Relaxed structures from a DFT study of Mn on W's site at the 1/2⟨111⟩ edge dislocation in W (Im-3m)

They can include metastable forms and reference structures, such as a clean host or a free molecule. Learned potentials proposed many of the starting structures, and made any amorphous part.

The defect in the dipole's cell (MnW608, net moment 1.8 μB), relaxed in PBEsol with the first 428 atoms held:
609
Lattice="39.8148 0 0 0.4843 31.2347 -2.5757 0 0 7.7272" pbc="T T T"
W 0.711 15.689 -1.291
W 3.355 15.82 -1.294
W 6.01 15.929 -1.294
W 14.012 15.882 -1.284
W 8.679 15.984 -1.291
W 11.351 15.967 -1.287
W 27.293 19.743 -1.307
W 29.903 19.706 -1.28
W 32.508 19.807 -1.268
W 24.691 19.888 -1.308
W 22.074 20.048 -1.298
W 35.114 19.969 -1.275
W 37.748 20.111 -1.284
W 0.592 20.234 -1.29
W 19.429 20.182 -1.291
W 3.272 20.339 -1.292
W 16.762 20.297 -1.286
W 5.967 20.417 -1.292
W 11.377 20.444 -1.288
W 14.076 20.389 -1.286
W 8.672 20.455 -1.29
W 28.317 24.322 -1.302
W 25.301 24.433 -1.316
W 34.634 24.493 -1.264
W 22.467 24.559 -1.307
W 37.432 24.606 -1.277
W 0.388 24.712 -1.285
W 19.688 24.675 -1.297
W 3.152 24.807 -1.289
W 16.925 24.777 -1.291
W 5.909 24.88 -1.291
W 8.663 24.918 -1.29
W 11.415 24.911 -1.289
W 14.168 24.861 -1.289
W 28.538 28.661 -1.29
W 31.413 28.692 -1.287
W 25.661 28.755 -1.287
W 34.294 28.822 -1.287
W 22.781 28.905 -1.29
W 19.92 29.047 -1.291
W 37.164 28.962 -1.287
W 40.011 29.091 -1.287
W 3.028 29.21 -1.289
W 17.08 29.177 -1.29
W 5.849 29.31 -1.29
W 14.257 29.289 -1.29
W 8.653 29.368 -1.291
W 11.45 29.361 -1.29
W 31.744 24.36 -1.244
W 5.374 9.097 -0.057
W 7.901 9.272 -0.063
W 26.541 22.045 -0.076
W 0.574 0.068 -0.001
W 17.627 0.074 -0.002
W 3.426 0.197 -0.001
W 14.772 0.211 -0.003
W 6.273 0.311 -0.003
W 11.928 0.324 0
W 9.102 0.365 -0.002
W 34.573 4.195 0
W 37.372 4.295 -0.003
W 0.37 4.408 -0.006
W 3.21 4.536 -0.01
W 6.105 4.687 -0.01
W 12.079 4.715 -0.001
W 9.093 4.819 0
W 37.193 8.722 -0.002
W 39.901 8.827 -0.008
W 2.76 8.949 -0.023
W 10.375 9.293 0.041
W 37.052 13.234 0.002
W 39.701 13.363 0
W 2.523 13.502 -0.004
W 5.157 13.643 -0.005
W 7.801 13.742 -0.004
W 13.098 13.666 0.002
W 10.452 13.753 0
W 31.679 17.526 0.002
W 34.318 17.644 0.003
W 36.952 17.787 0.001
W 18.472 17.949 0.001
W 39.592 17.923 -0.003
W 2.43 18.047 -0.005
W 5.097 18.148 -0.005
W 15.82 18.071 0.002
W 7.779 18.21 -0.003
W 10.468 18.217 0
W 13.151 18.166 0.002
W 29.042 21.943 -0.008
W 23.981 22.227 -0.038
W 34.084 22.199 0.041
W 36.724 22.337 0.015
W 21.334 22.366 -0.014
W 18.644 22.481 -0.005
W 39.41 22.452 0.003
W 2.308 22.552 -0.002
W 5.031 22.632 -0.004
W 15.933 22.578 -0.001
W 7.758 22.681 -0.003
W 10.486 22.687 -0.001
W 13.212 22.651 0
W 27.516 26.477 0.012
W 30.499 26.459 -0.01
W 24.566 26.638 -0.007
W 33.462 26.607 0.008
W 21.699 26.785 -0.009
W 36.336 26.751 0.008
W 18.875 26.91 -0.005
W 39.164 26.873 0.003
W 2.158 26.983 0
W 16.072 27.02 -0.002
W 4.952 27.076 -0.002
W 7.733 27.134 -0.003
W 10.508 27.145 -0.002
W 13.285 27.104 -0.001
W 33.269 30.965 0
W 36.119 31.087 -0.002
W 38.972 31.217 -0.001
W 12.895 9.13 0.063
W 31.534 22.019 0.076
W 7.845 6.914 1.249
W 33.685 1.962 1.288
W 36.509 2.071 1.286
W 39.346 2.193 1.285
W 2.385 2.325 1.284
W 13.895 2.44 1.286
W 5.261 2.468 1.286
W 8.141 2.579 1.282
W 11.014 2.568 1.288
W 36.365 6.465 1.286
W 39.13 6.564 1.281
W 2.091 6.674 1.271
W 4.908 6.789 1.259
W 11.331 6.902 1.325
W 36.219 10.936 1.29
W 38.894 11.047 1.287
W 1.731 11.175 1.279
W 4.355 11.326 1.27
W 6.958 11.479 1.267
W 9.565 11.543 1.288
W 12.173 11.461 1.306
W 33.473 15.345 1.292
W 36.124 15.464 1.291
W 38.766 15.598 1.287
W 1.592 15.734 1.284
W 14.896 15.844 1.292
W 4.239 15.86 1.281
W 12.24 15.945 1.29
W 6.899 15.955 1.283
W 9.57 15.986 1.287
W 28.16 19.714 1.275
W 30.771 19.728 1.302
W 25.556 19.831 1.266
W 33.374 19.86 1.307
W 22.949 19.998 1.275
W 35.988 20.02 1.298
W 20.313 20.139 1.283
W 38.631 20.154 1.289
W 1.483 20.271 1.284
W 17.653 20.261 1.288
W 4.169 20.369 1.283
W 6.868 20.435 1.285
W 12.278 20.431 1.289
W 14.973 20.361 1.29
W 9.574 20.457 1.287
W 29.625 24.324 1.299
W 26.275 24.381 1.25
W 32.724 24.407 1.321
W 23.402 24.52 1.266
W 35.573 24.531 1.308
W 20.612 24.637 1.277
W 38.357 24.643 1.295
W 1.309 24.746 1.289
W 17.845 24.745 1.283
W 4.072 24.835 1.286
W 15.086 24.836 1.286
W 6.828 24.898 1.285
W 9.58 24.921 1.286
W 12.332 24.899 1.287
W 26.622 28.713 1.289
W 29.496 28.659 1.29
W 32.372 28.73 1.287
W 23.739 28.855 1.287
W 35.253 28.87 1.289
W 20.871 29.001 1.285
W 38.115 29.006 1.289
W 1.141 29.131 1.288
W 18.025 29.135 1.285
W 3.97 29.246 1.286
W 6.786 29.336 1.285
W 12.383 29.343 1.285
W 15.196 29.255 1.286
W 9.586 29.374 1.285
W 3.644 8.994 2.544
W 6.228 9.16 2.504
W 8.746 9.3 2.54
W 27.375 21.99 2.507
W 24.843 22.174 2.525
W 1.525 0.112 2.575
W 4.377 0.238 2.574
W 15.724 0.166 2.573
W 7.218 0.338 2.571
W 12.874 0.291 2.574
W 10.042 0.362 2.574
W 35.505 4.226 2.575
W 38.308 4.331 2.572
W 1.313 4.449 2.568
W 4.167 4.583 2.566
W 7.089 4.737 2.574
W 13.058 4.661 2.581
W 10.076 4.81 2.566
W 38.098 8.755 2.572
W 0.982 8.865 2.564
W 11.222 9.255 2.642
W 35.28 13.158 2.579
W 37.936 13.276 2.577
W 0.766 13.408 2.574
W 3.401 13.55 2.571
W 13.976 13.623 2.578
W 6.037 13.683 2.571
W 11.336 13.732 2.577
W 8.685 13.758 2.573
W 32.56 17.559 2.578
W 35.196 17.692 2.578
W 37.831 17.834 2.575
W 0.66 17.966 2.572
W 16.705 18.033 2.577
W 3.317 18.084 2.57
W 14.043 18.138 2.578
W 5.99 18.174 2.571
W 8.675 18.219 2.573
W 11.364 18.205 2.576
W 29.852 21.943 2.608
W 32.369 22.081 2.645
W 34.953 22.248 2.605
W 22.222 22.323 2.556
W 19.544 22.444 2.569
W 37.614 22.377 2.585
W 0.498 22.487 2.577
W 16.838 22.548 2.574
W 3.215 22.581 2.572
W 14.12 22.63 2.576
W 5.939 22.653 2.572
W 8.667 22.688 2.573
W 11.395 22.68 2.575
W 28.518 26.434 2.583
W 31.505 26.505 2.575
W 25.536 26.583 2.568
W 22.649 26.739 2.566
W 34.427 26.659 2.583
W 37.282 26.793 2.581
W 19.814 26.871 2.57
W 40.102 26.911 2.577
W 3.09 27.016 2.574
W 17.005 26.986 2.572
W 5.88 27.1 2.573
W 8.658 27.144 2.573
W 11.433 27.137 2.574
W 14.212 27.08 2.574
W 31.377 30.904 2.578
W 34.218 31.004 2.575
W 37.07 31.13 2.574
W 3.022 6.712 3.841
W 5.87 6.835 3.829
W 5.223 11.382 3.842
W 7.826 11.514 3.846
W 26.424 19.783 3.842
W 23.821 19.945 3.847
W 27.263 24.342 3.824
W 24.346 24.479 3.839
W 21.538 24.598 3.849
W 34.625 1.996 3.863
W 37.454 2.111 3.861
W 0.48 2.236 3.86
W 3.342 2.372 3.86
W 14.856 2.39 3.862
W 6.223 2.512 3.862
W 11.973 2.532 3.86
W 9.099 2.584 3.859
W 37.286 6.497 3.86
W 0.238 6.599 3.854
W 8.96 6.919 3.85
W 12.319 6.864 3.899
W 37.113 10.971 3.865
W 39.78 11.088 3.86
W 2.609 11.222 3.852
W 13.041 11.413 3.883
W 10.437 11.53 3.874
W 34.358 15.382 3.868
W 37.005 15.508 3.865
W 39.646 15.643 3.862
W 2.473 15.778 3.858
W 15.778 15.802 3.867
W 5.124 15.897 3.857
W 13.127 15.916 3.867
W 7.788 15.974 3.86
W 10.46 15.981 3.864
W 29.031 19.7 3.86
W 31.639 19.763 3.882
W 34.242 19.916 3.879
W 21.195 20.095 3.856
W 36.866 20.067 3.87
W 18.542 20.222 3.863
W 39.518 20.195 3.863
W 2.377 20.306 3.859
W 15.868 20.331 3.865
W 5.068 20.395 3.859
W 7.77 20.447 3.861
W 13.178 20.412 3.865
W 10.476 20.453 3.863
W 30.748 24.329 3.899
W 33.686 24.453 3.89
W 36.505 24.568 3.879
W 18.767 24.71 3.857
W 39.28 24.678 3.868
W 2.231 24.778 3.863
W 16.005 24.808 3.861
W 4.99 24.859 3.861
W 7.746 24.911 3.861
W 10.498 24.919 3.862
W 13.25 24.882 3.862
W 27.58 28.676 3.862
W 30.454 28.664 3.868
W 24.7 28.804 3.863
W 33.333 28.774 3.864
W 36.209 28.917 3.865
W 21.824 28.954 3.861
W 39.063 29.049 3.864
W 18.971 29.092 3.86
W 2.086 29.171 3.863
W 16.137 29.217 3.861
W 4.91 29.28 3.861
W 13.319 29.319 3.861
W 7.72 29.356 3.861
W 10.518 29.371 3.861
W 16.676 0.12 5.149
W 5.325 0.277 5.149
W 13.822 0.253 5.149
W 8.161 0.356 5.148
W 36.438 4.259 5.149
W 39.246 4.369 5.146
W 2.259 4.491 5.142
W 5.133 4.634 5.141
W 11.078 4.768 5.137
W 39.001 8.79 5.146
W 1.873 8.905 5.135
W 4.513 9.043 5.108
W 7.064 9.223 5.073
W 1.645 13.455 5.149
W 4.278 13.598 5.146
W 6.918 13.717 5.147
W 38.711 17.879 5.149
W 1.544 18.008 5.147
W 4.206 18.118 5.146
W 6.884 18.195 5.147
W 28.222 21.951 5.107
W 25.703 22.115 5.086
W 23.107 22.277 5.124
W 20.442 22.406 5.141
W 17.742 22.515 5.148
W 4.122 22.608 5.147
W 6.848 22.669 5.148
W 29.501 26.424 5.149
W 23.604 26.691 5.143
W 20.755 26.829 5.144
W 17.939 26.949 5.147
W 6.806 27.119 5.148
W 9.583 27.148 5.149
W 15.141 27.052 5.149
W 39.438 0.025 5.15
W 2.475 0.155 5.151
W 10.984 0.347 5.151
W 14.028 4.606 5.156
W 8.095 4.783 5.159
W 36.287 8.69 5.151
W 12.057 9.2 5.225
W 9.556 9.3 5.156
W 36.167 13.195 5.154
W 38.819 13.319 5.152
W 12.218 13.703 5.154
W 9.568 13.762 5.15
W 33.439 17.599 5.154
W 36.074 17.739 5.153
W 17.589 17.992 5.153
W 14.932 18.106 5.154
W 9.572 18.221 5.15
W 12.259 18.189 5.153
W 30.696 21.97 5.212
W 33.223 22.145 5.207
W 35.836 22.293 5.172
W 38.511 22.415 5.157
W 1.403 22.52 5.151
W 15.027 22.606 5.151
W 9.577 22.69 5.15
W 12.304 22.668 5.151
W 26.515 26.529 5.15
W 32.489 26.555 5.159
W 35.384 26.706 5.16
W 38.225 26.834 5.155
W 1.223 26.947 5.152
W 4.022 27.047 5.15
W 12.358 27.123 5.15
W 32.322 30.931 5.152
W 35.168 31.045 5.15
W 38.021 31.173 5.15
W 35.567 2.032 6.438
W 38.399 2.151 6.436
W 1.431 2.28 6.436
W 4.301 2.42 6.437
W 12.933 2.49 6.436
W 7.182 2.55 6.436
W 10.057 2.582 6.439
W 35.444 6.435 6.438
W 38.208 6.53 6.435
W 1.163 6.636 6.426
W 3.961 6.749 6.413
W 6.849 6.882 6.393
W 35.324 10.903 6.442
W 38.005 11.008 6.439
W 0.849 11.131 6.433
W 3.483 11.273 6.424
W 6.089 11.435 6.417
W 8.694 11.537 6.429
W 35.241 15.422 6.443
W 37.886 15.553 6.44
W 13.293 6.811 6.466
W 10.273 6.922 6.451
W 11.304 11.501 6.455
W 19.299 15.62 -1.289
W 16.66 15.758 -1.285
W 26.235 4.126 0
W 29.008 4.099 0.001
W 31.787 4.124 0.001
W 23.456 4.199 -0.001
W 20.663 4.301 0.003
W 17.843 4.416 0.005
W 14.992 4.554 0.006
W 23.576 8.639 0.012
W 26.276 8.576 0.015
W 29.011 8.553 -0.001
W 31.744 8.574 0.002
W 34.471 8.634 0.002
W 20.866 8.728 0
W 18.16 8.838 0.008
W 15.492 8.967 0.026
W 26.335 13.049 -0.003
W 29.02 13.018 0
W 31.71 13.046 0.002
W 23.665 13.13 -0.004
W 34.389 13.123 0.003
W 21.011 13.246 -0.002
W 18.366 13.383 -0.002
W 15.732 13.527 0.002
W 26.379 17.538 -0.004
W 29.027 17.479 -0.001
W 23.743 17.665 -0.005
W 21.112 17.812 -0.002
W 27.61 30.898 -0.001
W 30.434 30.887 0.001
W 24.773 30.993 0
W 21.921 31.125 0
W 25.275 1.93 1.289
W 28.076 1.875 1.289
W 30.873 1.889 1.288
W 22.459 2.03 1.288
W 19.626 2.155 1.288
W 16.772 2.291 1.288
W 28.089 6.33 1.29
W 30.845 6.334 1.289
W 25.338 6.38 1.294
W 33.604 6.383 1.288
W 19.836 6.536 1.293
W 22.608 6.455 1.297
W 17.062 6.646 1.3
W 14.251 6.765 1.31
W 25.411 10.814 1.291
W 28.111 10.785 1.288
W 30.821 10.794 1.289
W 33.526 10.847 1.291
W 22.74 10.895 1.291
W 20.059 11.019 1.287
W 17.405 11.148 1.293
W 14.777 11.299 1.302
W 25.468 15.323 1.283
W 28.134 15.259 1.285
W 30.807 15.267 1.289
W 22.819 15.439 1.282
W 20.179 15.574 1.285
W 17.54 15.713 1.29
W 18.58 0.029 2.574
W 27.159 4.112 2.576
W 29.934 4.101 2.576
W 32.713 4.144 2.576
W 24.384 4.174 2.575
W 21.595 4.264 2.576
W 18.785 4.375 2.579
W 15.948 4.505 2.583
Mn 24.476 8.616 2.573
W 27.177 8.562 2.574
W 29.921 8.555 2.577
W 32.652 8.59 2.577
W 21.782 8.695 2.575
W 35.379 8.661 2.577
W 19.059 8.8 2.579
W 16.38 8.921 2.593
W 13.755 9.07 2.624
W 27.228 13.032 2.573
W 29.918 13.021 2.576
W 24.553 13.096 2.571
W 32.605 13.067 2.578
W 21.894 13.206 2.571
W 19.246 13.337 2.573
W 16.61 13.478 2.577
W 27.26 17.509 2.572
W 29.911 17.483 2.576
W 24.62 17.619 2.571
W 21.989 17.763 2.573
W 19.353 17.904 2.576
W 28.552 30.883 2.576
W 25.72 30.955 2.576
W 22.872 31.08 2.577
W 20.017 31.218 2.575
W 26.21 1.904 3.864
W 29.008 1.872 3.865
W 31.808 1.908 3.864
W 23.4 1.995 3.863
W 20.572 2.112 3.864
W 17.726 2.244 3.864
W 29.009 6.325 3.863
W 31.765 6.346 3.865
W 23.519 6.426 3.857
W 26.248 6.363 3.855
W 34.522 6.407 3.864
W 20.759 6.504 3.864
W 17.99 6.609 3.872
W 15.194 6.724 3.884
W 26.302 10.793 3.852
W 29.015 10.783 3.862
W 31.724 10.807 3.865
W 23.629 10.865 3.853
W 34.424 10.873 3.866
W 20.951 10.978 3.859
W 18.288 11.103 3.866
W 15.65 11.245 3.874
W 26.355 15.295 3.859
W 29.025 15.254 3.863
W 31.696 15.287 3.866
W 23.701 15.396 3.857
W 21.058 15.528 3.86
W 18.42 15.666 3.864
W 28.082 4.104 5.15
W 25.376 8.593 5.135
W 22.678 8.666 5.133
W 28.122 13.02 5.148
W 25.443 13.07 5.147
W 22.778 13.168 5.147
W 20.128 13.291 5.148
W 28.143 17.489 5.149
W 25.499 17.575 5.147
W 22.866 17.715 5.147
W 26.666 30.922 5.15
W 25.31 4.146 5.151
W 30.859 4.11 5.153
W 22.527 4.23 5.151
W 33.642 4.167 5.152
W 19.724 4.337 5.153
W 16.898 4.46 5.158
W 28.098 8.556 5.151
W 30.832 8.562 5.152
W 33.563 8.61 5.153
W 19.959 8.763 5.154
W 17.267 8.878 5.163
W 14.618 9.017 5.187
W 30.814 13.031 5.153
W 33.498 13.093 5.154
W 17.488 13.429 5.151
W 14.855 13.576 5.154
W 30.795 17.499 5.153
W 20.233 17.858 5.151
W 29.492 30.879 5.152
W 23.823 31.036 5.152
W 20.969 31.171 5.151
W 27.143 1.887 6.441
W 29.94 1.877 6.44
W 32.745 1.933 6.44
W 24.338 1.959 6.439
W 21.517 2.071 6.439
W 18.677 2.199 6.441
W 15.815 2.34 6.439
W 27.176 6.337 6.439
W 29.928 6.326 6.44
W 24.428 6.392 6.439
W 32.683 6.363 6.441
W 21.676 6.471 6.441
W 18.912 6.571 6.446
W 24.519 10.847 6.435
W 27.213 10.795 6.437
W 29.919 10.786 6.44
W 32.626 10.824 6.442
W 21.839 10.943 6.435
W 19.171 11.06 6.439
W 16.526 11.194 6.447
W 27.244 15.272 6.436
W 29.915 15.256 6.44
W 32.585 15.313 6.443
W 24.584 15.358 6.434
W 21.938 15.482 6.435
W 16.131 6.686 6.456
W 13.908 11.356 6.457
